Simulation summary

Formula	System	Functional	Remark	Result
amorphous In-Zn oxide (In:Zn = 1:3)	Zn atom (with a share of the trapped electrons; neighbours O at 1.97, 2.00 and 2.09 Å; nearest metal Zn at 2.57 Å; 1.78 Å from the defect) at an O vacancy (charge 0; the missing O was bonded to 1 In and 3 Zn; nearest metals Zn at 1.6 Å, Zn at 1.8 Å, Zn at 1.8 Å, In at 2.6 Å and Zn at 3.1 Å)	LAK on r²SCAN geometries	such values missed their lab check; a learned potential made the glass	⁶⁷Zn quadrupole coupling C_Q (eQV_zz/h) 13.7 MHz; EFG tensor asymmetry 0.27
amorphous Ga-Zn oxide (Ga:Zn = 1:5)	Zn atom (bonded to 4 O; 3.06 Å from the defect) at interstitial H (charge +1; as a hydroxyl; nearest metals Zn at 2.4 Å, Zn at 2.6 Å, Zn at 3.1 Å, Ga at 3.1 Å and Zn at 3.1 Å)	HSE06 on r²SCAN geometries	such values missed their lab check; a learned potential made the glass	⁶⁷Zn quadrupole coupling C_Q (eQV_zz/h) 16.0 MHz
amorphous In-Ga-Zn-O (In:Ga:Zn = 5:1:6)	Zn atom (bonded to 5 O; 3.65 Å from the defect) at interstitial H (charge -1; as H on metal; nearest metals Zn at 1.7 Å, Zn at 1.8 Å, Zn at 2.9 Å, Zn at 2.9 Å and In at 3.1 Å)	HSE06 on r²SCAN geometries	such values missed their lab check; a learned potential made the glass; usually not the lowest form at this charge; the sign means little, as η is near 1	⁶⁷Zn quadrupole coupling C_Q (eQV_zz/h) 22.6 MHz
a-GaZnO (Ga:Zn = 5:1)	Zn atom (bonded to 4 O; 3.73 Å from the defect) at an O vacancy (charge +2; the missing O was bonded to 3 Ga and 1 Zn; nearest metals Ga at 1.9 Å, Ga at 2.3 Å, Zn at 2.5 Å, Ga at 2.8 Å and Ga at 3.0 Å)	HSE06 on r²SCAN geometries	such values missed their lab check; a learned potential made the glass; includes a lasting rearrangement of the glass; the sign means little, as η is near 1	⁶⁷Zn quadrupole coupling C_Q (eQV_zz/h) 11.1 MHz